Computed values

| Compound | Space group | Theory | Total energy with respect to the R-3c structure [meV per atom] |
|---|---|---|---|
| LiNbO3 | C2/m | LDA | 44.52 |